Simulation summary

## LuYSi2O7 (space group C2/m, monoclinic), -0.5% (100) biaxial strain
r2SCAN+rVV10 results
hole effective mass mh* harmonically averaged over directions: 2.694 m_e

## HgCdMg4O6 (space group P2/m, monoclinic)
DFT-LDA results
volume: 10.4 Å3/atom